DFT results

In the lab, HfS2 (P-3m1) shows a band gap of 2.0 eV (indirect). With GW (G₀W₀@PBE), we obtain for 1T-HfS2 in P-3m1 a theoretical band gap Eg of 1.84 eV.

With GW (G₀W₀@PBE), we obtain for CuAu-ordered Ga0.5Al0.5N (-3% axial strain in the [001] direction) a theoretical band gap Eg of 4.18 eV.